Calculated properties

[r2SCAN meta-GGA] AlTa₂C (P6₃/mmc, hexagonal), one B atom captured by the Ta monovacancy, 2 Al and 4 Ta around B, after a single Al atom has migrated from its regular site to one normally occupied by Ta: B Bader charge = -1.45 e, QTAIM atomic basin volume of B = 17.4 Å^3
[rev-vdW-DF2] bilayer of SnSSe (Se-Sn-S from the bottom) on SnSSe (S-Sn-Se from the bottom) sliding from AbC AbC to AbC BcA stacking, stacking listed bottom to top, anions in uppercase (remark: not checked against measurements): lattice constant a (taken from the isolated layer and kept fixed) = 3.758 Å
[r2SCAN meta-GGA] a-In–Ga–Zn–O with cation ratio In:Ga:Zn = 3:2:1, 14 O atoms (those within 4 Å of the defect) at an O vacancy (charge 0; the missing O was bonded to 2 In, 1 Ga and 1 Zn; nearest metals In at 1.7 Å, Ga at 1.8 Å, Zn at 2.2 Å, In at 2.4 Å and In at 3.4 Å) (remark: not checked against measurements; a learned potential made the glass): mean initial-state O 1s core-level shift (CLS) in binding energy vs. the same atoms without the defect = 0.10 eV
[LAK on r2SCAN geometries] a-In–Ga–Zn–O with cation ratio In:Ga:Zn = 5:1:3, O atom (bonded to 2 In and 2 Zn; 3.54 Å from the defect) at an O vacancy with one H 2.5 Å away (charge -1; as H on metal; the missing O was bonded to 2 In, 1 Ga and 1 Zn; the metals nearest to the vacant site are In at 1.8 Å, In at 1.9 Å, In at 2.7 Å, In at 3.3 Å and Ga at 3.6 Å) (remark: such values missed their lab check; a learned potential made the glass; it may ionize in a larger cell; metals trap two of the electrons, and in HSE06 such forms are almost never as stable as charge +1): ¹⁷O QCC (C_Q) = -2.12 MHz
[r2SCAN+rVV10] amorphous Si2N2O with 1.7 NH2, 3.4 OH and 3.4 NH per nm², etch step (*NH)2(*O)SiF + HCl(g) → (*NH)2SiClF + *OH (HCl breaking the Si-O back bond), at the Si that starts bonded to F at 1.59, O at 1.64, N at 1.69 and N at 1.71 Å, whose 1.64 Å bond breaks, 1.18 nm² cell (remark: this method missed its lab check on barriers; a higher saddle may lie on the way; its edge-sharing tetrahedra may be unusually reactive; one patch of a glass that a learned potential made; one site of one small amorphous model; the surface is metastable, as it has a lower form): ΔE‡ measured from the separated reactants = 0.97 eV, back-reaction barrier = 1.16 eV
[r2SCAN+rVV10] a free-standing (101) film of 5 cation layers cut from tetragonal (P42/nmc) ZrO2, indexed on a 3.6 × 3.6 × 5.2 Å cell, with 4 × (O replaced by NH) on each face per 45 Å² cell (remark: not checked against measurements; sensitive to the arrangement of H): cation sublattice layer spacing L1–L2 (L1 at the face with the higher vacuum level E_vac) = 2.897 Å, cation sublattice layer spacing L2–L3 (L1 at the face with the higher vacuum level E_vac) = 2.996 Å, cation sublattice layer spacing L3–L4 (L1 at the face with the higher vacuum level E_vac) = 3.005 Å, cation sublattice layer spacing L4–L5 (L1 at the face with the higher vacuum level E_vac) = 2.899 Å
[r2SCAN meta-GGA] cubic diamond (C), Be_C–V_C center, total magnetic moment 2 μB for q = -2 and 1 μB for q = -3 (remark: an unsure charge correction; such values missed their lab check): PL FWHM (0 K, hole capture, initial charge -3) = 0.17 eV
[RPBE] Ti substituting for Al at the coincidence interface of Al3Sc(111) with Ti-terminated TiN(111), one solute atom per 0.87 nm², matched at 1:4 surface cells, rotated by 0°, TiN strained by -3.4% and -3.4% (remark: not checked against measurements; an idealized interface, with no sites tried inside the TiN): solute segregation energy to the energetically preferred site from a substitutional site in bulk Al₃Sc (negative if bound) = 0.00 eV
[r2SCAN meta-GGA] Ga₂O₃ in the amorphous phase, O atom (bonded to 3 Ga; 3.76 Å from the defect) at an O vacancy (charge 0; the missing O was bonded to 4 Ga; nearest metals Ga at 2.0 Å, Ga at 2.1 Å, Ga at 2.3 Å, Ga at 2.3 Å and Ga at 3.1 Å) (remark: such values missed their lab check; a learned potential made the glass): ¹⁷O QCC (C_Q) = 4.73 MHz, quadrupolar asymmetry parameter η_Q = 0.40
[HSE06 on r2SCAN geometries] amorphous oxide of In and Zn in the atomic ratio 1:2, O atom (bonded to 4 In; 2.95 Å from the defect) at an O vacancy (charge +2; the missing O was bonded to 2 In and 2 Zn; nearest metals Zn at 1.7 Å, In at 2.2 Å, In at 2.3 Å, Zn at 2.9 Å and Zn at 3.2 Å) (remark: such values missed their lab check; a learned potential made the glass): ¹⁷O QCC (C_Q) = 1.81 MHz
[HSE06-D3(BJ)//r2SCAN+rVV10] CuCl2(001), reaction Cu(tfac)* + Cl* → Cu vacancy + CuCl(tfac)(g) (tfac = trifluoroacetylacetonate) at a top Cu atom (originally bonded to 4 Cl), 1.67 nm² cell (remark: not checked against measurements; a lower magnetic state may exist; its electronic state is in doubt): E_des of the etch product = 1.95 eV
[HSE06 hybrid DFT] α-Al₂O₃ (R3̄c, rhombohedral), Y_Al–Zn_Al center, lowest-energy structure taken separately for each charge (remark: the supercell may bias an open shell's anisotropy; not checked against measurements): lowest of the three principal elastic dipole components, charge +1, Fermi level pinned to the VBM (positive = lattice dilation) = 27.0 eV, intermediate principal value of the force dipole tensor (elastic dipole, positive for dilation of the crystal) in the +1 charge state, E_F at the valence band top = 30.7 eV, most positive principal value of the elastic dipole tensor for charge state +1, Fermi level pinned at the VBM (positive for an expansive defect) = 36.3 eV